## SnS2, sheet, two layers, turned 180°, S over a deeper S
r²SCAN results
computed smallest valence-to-conduction band gap at the same k-point: 2.002 eV

## InGaSSe, two-dimensional crystal, two layers, turned 180°, Se over In
RPBE+D3 results
computed smallest valence-to-conduction band gap at the same k-point: 1.319 eV

## WSe₂, two-dimensional crystal
LDA (VWN) results
computed smallest valence-to-conduction band gap at the same k-point: 1.669 eV

## CaCl₂, two-dimensional crystal, two layers, parallel, Cl over Ca
HSE06@PBE results
computed smallest valence-to-conduction band gap at the same k-point: 7.290 eV

## MoTe₂, two-dimensional crystal, two layers, parallel, Te over Te
r2SCAN+rVV10 results
computed smallest valence-to-conduction band gap at the same k-point: 1.196 eV

## InS, sheet, two layers, parallel, S over S
HSE06 results
computed smallest valence-to-conduction band gap at the same k-point: 2.507 eV

## WSSe, two-dimensional crystal, two layers, turned 180°, S over Se
GGA-PBE results
computed smallest valence-to-conduction band gap at the same k-point: 1.143 eV

## BiSbSe₂Te, two-dimensional crystal
HSE06 results
computed smallest valence-to-conduction band gap at the same k-point: 1.580 eV

## ordered AlSe₀.₅S₀.₅, two-dimensional crystal, two layers, parallel, Se over a hollow
PW91 results
computed smallest valence-to-conduction band gap at the same k-point: 2.545 eV

## Bi2S3, sheet
HSE06+D3(BJ) results
computed smallest valence-to-conduction band gap at the same k-point: 2.048 eV

## PtS₂, two-dimensional crystal, two layers, turned 180°, S over S
HSE06@PBE results
computed smallest valence-to-conduction band gap at the same k-point: 2.276 eV

## InSe, two-dimensional crystal, two layers, turned 180°, Se over Se
PBE+D3 results
computed smallest valence-to-conduction band gap at the same k-point: 1.266 eV

## MoSe2, sheet, two layers, parallel, Se over Se
rev-vdW-DF2 results
computed smallest valence-to-conduction band gap at the same k-point: 1.488 eV

## CdSc₂Se₄, two-dimensional crystal
GGA-PBEsol results
computed smallest valence-to-conduction band gap at the same k-point: 1.350 eV

## WS2, sheet, two layers, turned 180°, S over a hollow
PBE+D3(BJ) results
computed smallest valence-to-conduction band gap at the same k-point: 1.912 eV

## MoSSe, sheet, two layers, parallel, S over a hollow
LDA results
computed smallest valence-to-conduction band gap at the same k-point: 1.009 eV

## PtSSe, two-dimensional crystal, two layers, parallel, Se over Se
PBE+D3(BJ) results
computed smallest valence-to-conduction band gap at the same k-point: 0.899 eV

## Y2Te2Se, sheet, two layers, turned 180°, Te over Te
HSE06 results
computed smallest valence-to-conduction band gap at the same k-point: 1.915 eV

## SbGaSe₂S, two-dimensional crystal, two layers, turned 180°, Se over Sb
HSEsol results
computed smallest valence-to-conduction band gap at the same k-point: 1.381 eV

## Bi₂Se₂Te, two-dimensional crystal, two layers, parallel, Se over Bi
PBE0@PBE results
computed smallest valence-to-conduction band gap at the same k-point: 1.904 eV

## In2SeS, sheet, two layers, turned 180°, Se over S
r2SCAN+D4 results
computed smallest valence-to-conduction band gap at the same k-point: 1.807 eV

## HfSe₂, two-dimensional crystal, two layers, parallel, Se over Se
HSE06+D3(BJ)-ATM results
computed smallest valence-to-conduction band gap at the same k-point: 2.225 eV

## ordered In₀.₅Ga₀.₅Se, two-dimensional crystal
PBE0@PBE results
computed smallest valence-to-conduction band gap at the same k-point: 3.129 eV

## WSeTe, two-dimensional crystal, two layers, turned 180°, Te over W
HSE06@PBE results
computed smallest valence-to-conduction band gap at the same k-point: 1.450 eV

## GaSe, two-dimensional crystal, two layers, turned 180°, Se over a hollow
PBEsol+D3(BJ) results
computed smallest valence-to-conduction band gap at the same k-point: 1.643 eV

## Bi₂Te₃, two-dimensional crystal, two layers, parallel, Te over a deeper Te
HSEsol results
computed smallest valence-to-conduction band gap at the same k-point: 0.871 eV

## LuTlPI, sheet, two layers, turned 180°, Tl over I
LDA results
computed smallest valence-to-conduction band gap at the same k-point: 1.936 eV

## SnSSe, two-dimensional crystal, two layers, parallel, Se over Se
HSEsol results
computed smallest valence-to-conduction band gap at the same k-point: 1.878 eV

## ordered In₀.₅Ga₀.₅Te, two-dimensional crystal, two layers, turned 180°, Te over Ga
HSE06@PBE results
computed smallest valence-to-conduction band gap at the same k-point: 1.511 eV

## BiSbSe3, sheet, two layers, turned 180°, Se over Se
HSE06 results
computed smallest valence-to-conduction band gap at the same k-point: 1.072 eV

## VPO3, sheet
HSE06 results
remark: doubtful: a missing or small moment may come from starting with too little spin, or none
computed smallest valence-to-conduction band gap at the same k-point: 0.729 eV

## ordered In₀.₅Ga₀.₅S, two-dimensional crystal, two layers, turned 180°, S over S
HSE06 results
computed smallest valence-to-conduction band gap at the same k-point: 2.634 eV